- wurtzite GaN in P6_3mc, complex formed by Be incorporated on the Ga sublattice and Fe incorporated on the Ga sublattice, charge 0, spin 3, about C1 symmetry, nucleus: Ga with 4 N at 1.94 to 1.96 Å, 3.22 Å from the atom with the most spin: PBEsol on HSE06 geometries (remark: a state with opposed spins is lower; not HSE06's ground state; not a gapped ground state in this method) C_Q(⁶⁹Ga) 1.87 MHz, ∫(ρ↑ − ρ↓) dV over the atom's Voronoi cell 0.015 electrons
- monoclinic Ga2O3, complex formed by Li incorporated on the Ga sublattice and Si incorporated on the Ga sublattice, charge 0, spin 1/2, on the Ga site with 4 O at a mean 1.84 Å and the Ga site with 4 O at a mean 1.84 Å, about C1 symmetry, nucleus: Ga with 4 O at 1.81 to 1.89 Å, 1.89 Å from the atom with the most spin: PBEsol on HSE06 geometries C_Q(⁶⁹Ga) -20.8 MHz, ∫(ρ↑ − ρ↓) dV over the atom's Voronoi cell -0.004 electrons